Computed values

Rh₄Co₅ intermetallic (space group I4/mmm) was studied in r2SCAN, where its density of states within about 0.4 eV of the Fermi level equals 0.988 states/eV per atom, its spin polarisation near the Fermi level equals -45.32 % and its largest spin moment on one atom equals 2.099 μB.